First-principles data

detailed balance with unit sticking on r2SCAN+rVV10//rev-vdW-DF2 predicts that CH3NH2/δ-Ni2Si(100) (Ni-terminated, axes b < a < c) (remark: the same calculation in rev-vdW-DF2 missed its lab check on binding energies) has a log10 of the desorption rate constant in s⁻¹ (200 °C) of 0.5, a log10 of the desorption rate constant in s⁻¹ (300 °C) of 3.2 and a log10 of the desorption rate constant in s⁻¹ (400 °C) of 5.1.

detailed balance with unit sticking on optB88-vdW//rev-vdW-DF2 gives surface-bound TiI4 on silicon-terminated C54-TiSi2(111) (remark: the same calculation in rev-vdW-DF2 missed its lab check on binding energies; some starts fell apart, so it may be short-lived) a log10 of the desorption rate constant in s⁻¹ (200 °C) of 2.8, a log10 of the desorption rate constant in s⁻¹ (300 °C) of 5.3 and a log10 of the desorption rate constant in s⁻¹ (400 °C) of 7.0.

detailed balance with unit sticking on RPBE//rev-vdW-DF2 predicts that MoCl5 on Mo(321) (remark: the same calculation in rev-vdW-DF2 missed its lab check on binding energies; some starts fell apart, so it may be short-lived) has a log10 of the desorption rate constant in s⁻¹ (200 °C) of -32.4, a log10 of the desorption rate constant in s⁻¹ (300 °C) of -23.6 and a log10 of the desorption rate constant in s⁻¹ (400 °C) of -17.5.

detailed balance with unit sticking on RPBE//rev-vdW-DF2 gives adsorbed Al(C2H5)Cl2 on Al-terminated Al3Ta(110) (remark: the same calculation in rev-vdW-DF2 missed its lab check on binding energies) a log10 of the desorption rate constant in s⁻¹ (200 °C) of 7.0, a log10 of the desorption rate constant in s⁻¹ (300 °C) of 8.8 and a log10 of the desorption rate constant in s⁻¹ (400 °C) of 10.1.

detailed balance with unit sticking on rev-vdW-DF2 gives SiF4* on Si-terminated t-MoSi2(112) (remark: this method missed its lab check on binding energies) a log10 of the desorption rate constant in s⁻¹ (200 °C) of 13.0, a log10 of the desorption rate constant in s⁻¹ (300 °C) of 13.2 and a log10 of the desorption rate constant in s⁻¹ (400 °C) of 13.3.

detailed balance with unit sticking on r2SCAN+rVV10//rev-vdW-DF2 predicts that CH3* on Al/Ni-terminated NiAl(110) (remark: the same calculation in rev-vdW-DF2 missed its lab check on binding energies) has a log10 of the desorption rate constant in s⁻¹ (200 °C) of -0.6, a log10 of the desorption rate constant in s⁻¹ (300 °C) of 2.4 and a log10 of the desorption rate constant in s⁻¹ (400 °C) of 4.4.

detailed balance with unit sticking on optB88-vdW//rev-vdW-DF2 predicts that HCHO on Ru(0001) (remark: the same calculation in rev-vdW-DF2 missed its lab check on binding energies) has a log10 of the desorption rate constant in s⁻¹ (200 °C) of 3.5, a log10 of the desorption rate constant in s⁻¹ (300 °C) of 5.8 and a log10 of the desorption rate constant in s⁻¹ (400 °C) of 7.4.

detailed balance with unit sticking on r2SCAN+rVV10//rev-vdW-DF2 predicts that SiH2F2 adsorbed on Si-terminated ZrSi2(021) (axes c < a < b) (remark: the same calculation in rev-vdW-DF2 missed its lab check on binding energies) has a log10 of the desorption rate constant in s⁻¹ (200 °C) of 12.4, a log10 of the desorption rate constant in s⁻¹ (300 °C) of 13.0 and a log10 of the desorption rate constant in s⁻¹ (400 °C) of 13.3.

detailed balance with unit sticking on r2SCAN+rVV10//rev-vdW-DF2 gives Al(N(CH3)2)2F(ads) on Al3Ti(110) (Al termination) (remark: the same calculation in rev-vdW-DF2 missed its lab check on binding energies) a log10 of the desorption rate constant in s⁻¹ (200 °C) of -12.2, a log10 of the desorption rate constant in s⁻¹ (300 °C) of -6.6 and a log10 of the desorption rate constant in s⁻¹ (400 °C) of -2.7.

detailed balance with unit sticking on optB88-vdW//rev-vdW-DF2 predicts that CH2CHCHCH2* on Al-terminated θ-CuAl2(001) (remark: the same calculation in rev-vdW-DF2 missed its lab check on binding energies) has a log10 of the desorption rate constant in s⁻¹ (200 °C) of -1.4, a log10 of the desorption rate constant in s⁻¹ (300 °C) of 2.1 and a log10 of the desorption rate constant in s⁻¹ (400 °C) of 4.6.

detailed balance with unit sticking on optB88-vdW//rev-vdW-DF2 predicts that WF5 adsorbed on W(110) (remark: the same calculation in rev-vdW-DF2 missed its lab check on binding energies) has a log10 of the desorption rate constant in s⁻¹ (200 °C) of -21.5, a log10 of the desorption rate constant in s⁻¹ (300 °C) of -14.4 and a log10 of the desorption rate constant in s⁻¹ (400 °C) of -9.4.

detailed balance with unit sticking on optB88-vdW//rev-vdW-DF2 gives Al(CH3CH(CH2)CH3)F2 adsorbed on Al/Ir-terminated IrAl(110) (remark: the same calculation in rev-vdW-DF2 missed its lab check on binding energies) a log10 of the desorption rate constant in s⁻¹ (200 °C) of -5.9, a log10 of the desorption rate constant in s⁻¹ (300 °C) of -1.7 and a log10 of the desorption rate constant in s⁻¹ (400 °C) of 1.3.

detailed balance with unit sticking on r2SCAN+rVV10//rev-vdW-DF2 gives cyclo[CH(SiCl3)CHCHCHCH] adsorbed on Ni/Si-terminated NiSi(111) (remark: the same calculation in rev-vdW-DF2 missed its lab check on binding energies) a log10 of the desorption rate constant in s⁻¹ (200 °C) of -4.0, a log10 of the desorption rate constant in s⁻¹ (300 °C) of 0.1 and a log10 of the desorption rate constant in s⁻¹ (400 °C) of 3.0.

detailed balance with unit sticking on optB88-vdW//rev-vdW-DF2 gives the cyclic adsorbate cyclo[CH2CH2CH2CHCH] on an Ir(211) slab (remark: the same calculation in rev-vdW-DF2 missed its lab check on binding energies) a log10 of the desorption rate constant in s⁻¹ (200 °C) of -4.6, a log10 of the desorption rate constant in s⁻¹ (300 °C) of -0.7 and a log10 of the desorption rate constant in s⁻¹ (400 °C) of 2.0.

detailed balance with unit sticking on r2SCAN+rVV10//rev-vdW-DF2 predicts that adsorbed SiH2F2 on Si-terminated Mo3Si(110) (remark: the same calculation in rev-vdW-DF2 missed its lab check on binding energies) has a log10 of the desorption rate constant in s⁻¹ (200 °C) of 0.1, a log10 of the desorption rate constant in s⁻¹ (300 °C) of 3.0 and a log10 of the desorption rate constant in s⁻¹ (400 °C) of 5.1.

detailed balance with unit sticking on r2SCAN+rVV10//rev-vdW-DF2 gives SiH4 adsorbed on Ru/Si-terminated CsCl-type RuSi(110) (remark: the same calculation in rev-vdW-DF2 missed its lab check on binding energies; some starts fell apart, so it may be short-lived) a log10 of the desorption rate constant in s⁻¹ (200 °C) of -2.7, a log10 of the desorption rate constant in s⁻¹ (300 °C) of 0.5 and a log10 of the desorption rate constant in s⁻¹ (400 °C) of 2.8.